interstitial Ga near the interface of amorphous Al2O3 on amorphous InGa3Zn2O8, 5.2 Å into the amorphous Al2O3 from interface 2, bonded to 4 O at charge +3, bonded to 1 O at charge +1
functional: DFT-HSE06
remark: one site in one model; one charge is only metastable; this method missed its lab check; includes rebonding
vertical trap level E<sub>T</sub> − E<sub>V</sub>(a-InGa<sub>3</sub>Zn<sub>2</sub>O<sub>8</sub>) for charge +1 → +2: 0.75 eV
reorganization energy in the final charge state, q = +1 → +2: 2.31 eV
ΔQ = (Σ m<sub>i</sub> ΔR_i²)^½ between charge states +2 and +1: 10.0 amu^½ Å